compound	case	theory	force pulling the Si(OH) back (at 59.42 fs) [eV/Å]	force pulling the Si(OH) back (at 72.65 fs) [eV/Å]	force pulling the Si(OH) back (at 87.98 fs) [eV/Å]
(0001) face of β-Si3N4 with 6.0 × 10¹⁴ OH/cm² and 6.0 × 10¹⁴ NH/cm²	recoil ejection of Si(OH) from the surface, Si(OH) with 3 Si-N bonds to the surface given 22.09 eV of translational energy straight out along the normal, its Si starting 1.31 Å under the highest atom, single run in a 1.50 nm² cell at 0 K	r2SCAN molecular dynamics	1.00	1.06	0.52